Computed values

r2SCAN+rVV10 gives Pd3Se4(001) in C2/m a surface energy of 0.61 J/m².

r2SCAN+rVV10 gives NaNbSiO5(10-2) in P2_1/c a surface energy of 1.29 J/m².

r2SCAN gives the (11-22) surface of KZnAs in P63/mmc a surface energy of 0.53 J/m².

r2SCAN gives AlTa3N4(111) in Pm-3m a surface energy of 0.10 J/m².

r2SCAN predicts that Cs4BiSb3(101) in P-1 has a surface energy of 0.14 J/m².

r2SCAN predicts that the (10-10) surface of V3CoBe3B2 in P-62m (no spin) has a surface energy of 3.21 J/m².

PBEsol predicts that Ti2VC3(20-23) in P6_3/mmc has a surface energy of 2.74 J/m².

r2SCAN gives the (111) surface of NaAg2 in Fd-3m a surface energy of 0.68 J/m².

r2SCAN gives the (10-11) surface of ScGaS3 in P61 a surface energy of 0.51 J/m².

r2SCAN+rVV10 gives CsAu9Ga16(001) in P4/mmm a surface energy of 0.43 J/m².

r2SCAN predicts that Ta2CuC(10-14) in R-3m (remark: perhaps lowered by a distortion) has a surface energy of 1.93 J/m².

r2SCAN+rVV10 gives CsTl3Sn4S6(22-1) in P2_1 a surface energy of 0.35 J/m².